formula; space group; theory; remark; magnetization M [μB/atom]; expt.
LiHgI3; Cmc21; r2SCAN+rVV10; -; 0.00; -
tetragonal RuSn2; I4/mcm; r²SCAN; -; 0.00; -
tetragonal ordered BeSe0.5S0.5; P-4m2; HSE; -; 0.00; -
monoclinic LiPd5; C2/m; r²SCAN; the magnetic order is undecided; 0.20; -
orthorhombic CoRuSc; Imma; revTPSS; -; 0.00; -
orthorhombic C7Re2Sc5; Cmmm; r²SCAN; -; 0.00; -
orthorhombic BaCdGeSe4; Ama2; r2SCAN+rVV10; -; 0.00; -
rhombohedral bismuth ferrite; -; r2SCAN+U+rVV10; -; 0.00; BiFeO3 (perovskite): saturation moment per atom 0.01 μB (in a saturating field, 5 K, weak ferromagnetism of canted antiferromagnet, epitaxial film, SQUID magnetometry)
tetragonal B2NbTa2; P4/mbm; r²SCAN; -; 0.00; -
orthorhombic CdRbScTe3; Cmcm; r2SCAN+rVV10; -; 0.00; -
Ni7Ge; Fm-3m; r²SCAN; -; 0.47; -
orthorhombic Nb3Sc2Si3; Amm2; r²SCAN; -; 0.00; -
tetragonal NiPZr4; P4/mcc; r²SCAN; -; 0.00; -
perovskite-type BPrRh3; -; r²SCAN; "4f moments left out; the magnetic order is undecided"; 0.12; -
chalcopyrite silver aluminum sulfide; -; HSE06+D3; -; 0.00; -
monoclinic silver titanate; C2/c; HSEsol; -; 0.00; -